Computed values

r²SCAN on HSE06 geometries run on zinc-blende GaP [F-43m], vacancy of Ga next to a vacancy of P, charge +1, spin 1/2, about Cs symmetry, nucleus: Ga with 4 P at 2.35 to 2.38 Å, 2.35 Å from the atom with the most spin (remark: the isotropic part lacks core polarization; in a test radical the isotropic part was over 25% off the all-electron value) finished: isotropic ⁶⁹Ga hyperfine coupling a = -44.6 MHz, axial ⁶⁹Ga hyperfine coupling b (A∥ = a + 2b) = -1.71 MHz
DD-PBE0 on HSE06 geometries run on InGaZnO4 (IGZO) [P2/m, No. 10], S_O, Ga and Zn ordered in rows, charge +3, spin 1/2, on the O site with 3 In and 1 Zn at a mean 2.12 Å, about C1 symmetry, nucleus: Ga with 5 O at 1.86 to 2.15 Å, 4.13 Å from the atom with the most spin (remark: this charge is never the stable one; the isotropic part lacks core polarization) finished: isotropic ⁶⁹Ga hyperfine coupling a = -4.43 MHz, axial ⁶⁹Ga hyperfine coupling b (A∥ = a + 2b) = -0.22 MHz